First-principles data

NiRu in P4/mmm by GGA-PBEsol -> ρ0λ within the basal plane 4.288 10⁻¹⁶ Ω m², ρλ figure of merit for c-axis transport 4.430 10⁻¹⁶ Ω m²
rock-salt tantalum carbide, +2.4% uniaxial strain parallel to [001] by PW91 -> ρ0λ within the basal plane 7.008 10⁻¹⁶ Ω m², ρλ figure of merit for c-axis transport 7.213 10⁻¹⁶ Ω m²
RuIr in P4/mmm by r²SCAN -> ρ0λ within the basal plane 3.896 10⁻¹⁶ Ω m², ρλ figure of merit for c-axis transport 4.071 10⁻¹⁶ Ω m²
HfZrCN in P3m1, in the HfNbCN lattice by GGA-PBEsol -> ρ0λ within the basal plane 20.40 10⁻¹⁶ Ω m², ρλ figure of merit for c-axis transport 7.682 10⁻¹⁶ Ω m²